{"formula": "hafnium zirconium vanadium nitride Hf2ZrVN4", "sg": "Pmmm, No. 47", "case": "at a pressure of 9 GPa", "xc": "r2SCAN meta-GGA", "d_max from V to its first coordination shell [Å]": 2.220, "ΔV/V [%]": -3.177}
{"formula": "VFeRhPt intermetallic", "sg": "Pmmm, No. 47", "case": "at a pressure of 3 GPa", "xc": "DFT (PBEsol)", "remark": "doubtful", "d_max from V to its first coordination shell [Å]": 2.658, "ΔV/V [%]": -1.218}